Calculated properties

Task: estimate the GW (G0W0@PBE) result for GeSi2O6 [C2, No. 5].
Answer: calculated Eg 7.7 eV

Task: estimate the MACE-MPA-0+D3(BJ) (machine-learned potential) result for BaCaCu4O4 [I-4m2, No. 119].
Answer: formation enthalpy -1.4 eV per atom

Q: What does DFT-PBEsol give for wurtzite cadmium selenide?
A: The me* is 0.05 mₑ.
When CdSe (P63mc) is measured, the electron mass is 0.13 m_e (at Γ).

Task: estimate the DFT (LDA) result for BaPbHf2O6 [P4/mmm, No. 123] ((001) plane strained biaxially by -3%, remaining dimensions unchanged).
Answer: average nearest-neighbor distance 2.157 angstrom, d_min(Hf–first shell) 1.981 angstrom and maximum distance from Hf to its first-shell neighbors 2.059 angstrom

Task: estimate the DFT-PBEsol result for Zn (zinc) [P6/mmm, No. 191].
Answer: calculated Eg 0.0 eV
As measured, Zn (phase not stated) has a band gap of 0 eV (a metal, no gap).

Task: estimate the DFT-PBEsol result for Al2Ga2P3As [Pm, No. 6] (at p = 1 GPa).
Answer: maximum distance from Ga to its first-shell neighbors 2.435 angstrom and volume strain εV -1.181 %

Task: estimate the mBJ result for Pb3SnTi2O9 [Cmmm, No. 65] (remark: doubtful).
Answer: me* 2.62 mₑ

Q: What does rev-vdW-DF2 give for MgGe2TiTe5 [P3m1, No. 156] ([1-100]–[0001] shear strain: +2.25%)?
A: The net spin moment is 0.0 μB per atom.